Computed values

Mg₂AgAu₃Hg₁₀ [#8]; r2SCAN meta-GGA; DOS within ~0.4 eV of EF: 0.300 states/eV per atom
Ni₃Pd₃AgBi [#38], FM state; SCAN+rVV10; DOS within ~0.4 eV of EF: 0.786 states/eV per atom; electron spin polarization in an energy window around EF: -46.32 %; highest spin moment of any atom: 0.529 Bohr magnetons
Ti8C2N3 [C2/m], at 3 GPa; DFT (PBEsol); DOS within ~0.4 eV of EF: 0.495 states/eV per atom
Ag₂CuNTe₄ [#112]; WC; DOS within ~0.4 eV of EF: 0.499 states/eV per atom
Ti₈CoPd₃ [#123], under biaxial strain of +3% in the (110) plane, other dimensions fixed; DFT (PBEsol); DOS within ~0.4 eV of EF: 0.887 states/eV per atom; electron spin polarization in an energy window around EF: -0.73 %; energy relative to the unstrained structure: 26.07 meV/atom; average in-plane stress (tensile positive): 8.930 GPa
FeRu₂ [#139]; r2SCAN meta-GGA; DOS within ~0.4 eV of EF: 0.932 states/eV per atom; highest spin moment of any atom: 2.925 Bohr magnetons
AuSbAs [#198]; r2SCAN meta-GGA; DOS within ~0.4 eV of EF: 0.387 states/eV per atom
Y₃ZnGa₂ [#139], ordered I4/mmm structure with 67% unlike-atom pairs; DFT-LDA; DOS within ~0.4 eV of EF: 0.596 states/eV per atom
PtNi₅Si₆ [#25]; DFT (PBEsol); DOS within ~0.4 eV of EF: 0.279 states/eV per atom
HfZr₂Pt₄Ge₄ [#71], cell parameters taken from HfZr₂Ni₄Ge₄; DFT-LDA; DOS within ~0.4 eV of EF: 0.290 states/eV per atom
Ba₂Ir₃Pt [#15]; DFT (PBEsol); DOS within ~0.4 eV of EF: 0.914 states/eV per atom
WCd₁₂ [#204]; r2SCAN meta-GGA; DOS within ~0.4 eV of EF: 0.368 states/eV per atom
Hf₂Zr₂RuRh₃ [#1]; HISS; DOS within ~0.4 eV of EF: 0.317 states/eV per atom
FePd₂Zn [#139], +−+− spin arrangement; r2SCAN meta-GGA; DOS within ~0.4 eV of EF: 0.681 states/eV per atom; highest spin moment of any atom: 3.303 Bohr magnetons; energy referenced to the calculation started from parallel spins: 191.9 meV per Fe atom
MgLaPtIn₃ [#51], under biaxial strain of -4.5% in the (001) plane, other dimensions fixed; r2SCAN meta-GGA; DOS within ~0.4 eV of EF: 0.308 states/eV per atom; energy relative to the unstrained structure: 64.56 meV/atom; average in-plane stress (tensile positive): -11.06 GPa
Heusler TiCo₂Ge; DFT (PBEsol); DOS within ~0.4 eV of EF: 0.554 states/eV per atom; electron spin polarization in an energy window around EF: -5.03 %; highest spin moment of any atom: 1.006 Bohr magnetons
V₂TaNbO₈ [#30], pressure: 12 GPa; DFT-LDA; DOS within ~0.4 eV of EF: 0.462 states/eV per atom; electron spin polarization in an energy window around EF: 19.25 %; highest spin moment of any atom: 1.397 Bohr magnetons
VMnFeGa [#215]; DFT-LDA (remark: doubtful: the result may owe much to the strain of another method's geometry); DOS within ~0.4 eV of EF: 0.891 states/eV per atom; electron spin polarization in an energy window around EF: -46.21 %; highest spin moment of any atom: 1.726 Bohr magnetons
Pt₆CuSb [#123], ordered P4/mmm structure with 67% unlike-atom pairs; HSE06 hybrid DFT (remark: doubtful); DOS within ~0.4 eV of EF: 0.552 states/eV per atom
NbMoSi [Pnma], at 5 GPa; DFT (PBEsol); DOS within ~0.4 eV of EF: 0.658 states/eV per atom
ZrSnTe₁₀ [#38], pressure: 8 GPa; r2SCAN+rVV10; DOS within ~0.4 eV of EF: 0.401 states/eV per atom
Sr6FeCoC8 [P-1]; r2SCAN meta-GGA; DOS within ~0.4 eV of EF: 0.295 states/eV per atom; electron spin polarization in an energy window around EF: -6.47 %; highest spin moment of any atom: 1.658 Bohr magnetons
MnFe₁₄Co [#65], uniaxial [100] strain of +0.5%; DFT (PBEsol); DOS within ~0.4 eV of EF: 0.987 states/eV per atom; electron spin polarization in an energy window around EF: 31.27 %; highest spin moment of any atom: 2.297 Bohr magnetons; energy relative to the unstrained structure: 0.164 meV/atom; stress along the uniaxial loading direction (positive for tension): 1.028 GPa
RuRhNi₂Cu₈ [#139]; HSE06 hybrid DFT; DOS within ~0.4 eV of EF: 0.363 states/eV per atom; highest spin moment of any atom: 1.999 Bohr magnetons
ZrTi3Co2Ni2Ge4 [Pm], at 3 GPa; DFT-LDA; DOS within ~0.4 eV of EF: 0.746 states/eV per atom
CoCuO₄ [#109], cell parameters taken from IrCuO₄; r2SCAN meta-GGA; DOS within ~0.4 eV of EF: 0.612 states/eV per atom; electron spin polarization in an energy window around EF: -50.91 %; elastic constant C11: -4.06 GPa; elastic constant C12: -188.3 GPa; elastic constant C13: 85.78 GPa; elastic constant C33: 181.2 GPa
Ti₅Al₁₁ [#99]; WC; DOS within ~0.4 eV of EF: 0.484 states/eV per atom
MnFe14Al [Cmmm]; DFT (PBEsol); DOS within ~0.4 eV of EF: 1.043 states/eV per atom; electron spin polarization in an energy window around EF: 25.22 %; highest spin moment of any atom: 2.188 Bohr magnetons
CrGa₁₂ [#204]; r2SCAN meta-GGA (remark: doubtful); DOS within ~0.4 eV of EF: 0.257 states/eV per atom
SrAg₂IrF₈ [#10], cell parameters taken from BaAg₂IrF₈; DFT-LDA; DOS within ~0.4 eV of EF: 0.573 states/eV per atom
Zr₁₂AlGaO₂ [#148], +0.5% (0001) biaxial strain; DFT (PBEsol); DOS within ~0.4 eV of EF: 0.914 states/eV per atom; energy relative to the unstrained structure: 0.490 meV/atom; average in-plane stress (tensile positive): 0.959 GPa
Au₇Cu₂In₂ [#71]; DFT (PBEsol); DOS within ~0.4 eV of EF: 0.313 states/eV per atom